Computed values

Sn2S3Se, Sb substituting for Se in a sheet, 1 in 6 by PBEsol => total spin moment ms of the cell 1 μB, maximum atom-resolved spin moment 0.266 μB
Ta5GaSi2 (space group Fmmm), tin at the gallium position, sublattice concentration 1/4 by HSE06 => density of states within about 0.4 eV of the Fermi energy 0.234 states/eV per atom
CaLa4Se5 (space group I4/m), neutral calcium on the lanthanum site, relative to the pure elements, supercell of 30 atoms by PBEsol => defect formation enthalpy ΔHf 0.10 eV
Zr2WTi2C5 (space group R3m), neutral tungsten vacancy, relative to the pure elements, supercell of 40 atoms by PBEsol => defect formation enthalpy ΔHf 4.84 eV
Cu3NiTe4 (space group P-43m), bismuth at the tellurium position, sublattice concentration 1/16 by r²SCAN+SOC (remark: doubtful: it includes the strain energy of another functional's geometry) => substitution energy 0.78 eV
HfZrS2Te2, neutral Te vacancy (next to 2 Hf and 1 Zr) in a sheet, 36-atom cell by PBEsol => work function Φ 4.85 eV
MnFeCoNi (space group P3m1) by BEEF-vdW => net spin moment 0.48 μB per atom; vs lab value: MnFeCoNi (fcc, Fm-3m): saturation moment per atom = 0.19 μB (as-cast, not at 0 K)
Mg4PtSi2 (space group R-3m) by HSE06 => density of states within about 0.4 eV of the Fermi energy 0.300 states/eV per atom